Computed values

Compound	Space group	Case	Method	Formation energy [eV per atom]
Cs2TiO3 (cesium metatitanate)	Cmcm, No. 63	-	HSE	-2.46
KBaP	F-43m, No. 216	-	r2SCAN+rVV10	-0.88
MgGe2F6	P21/c, No. 14	-	r²SCAN	-2.75
Li5OBr3	P4/mmm	-	GGA-PBE	-1.64
YPd2Pt	P4/mmm, No. 123	-	r²SCAN	-0.95
Rb3MnO4	I-42m, No. 121	-	GGA-PBE	-1.65
Ca2NiMnO6	R3, No. 146	-	r2SCAN+U	-2.12
ordered Rb0.5Li0.5F	C2/c, No. 15	-	GGA-PBE	-2.80
Tl2PdRuCl6	Fm-3m, No. 225	-	r2SCAN+rVV10	-0.86
Zr2Ir6B	Fm-3m, No. 225	-	GGA-PBE	-0.82
LiTaN2	P3m1, No. 156	-	r²SCAN	-1.20
Fe7As	I4/mmm, No. 139	-	r²SCAN	-0.02
MnBe3	Cmmm, No. 65	ISPIN = 1	GGA-PBE	0.07
KHgBO3	C2/c, No. 15	-	GGA-PBEsol	-1.60
Li5NCl2	R-3m, No. 166	-	r²SCAN	-1.27
Zr5Os3C	P4/nmm	-	r²SCAN	-0.64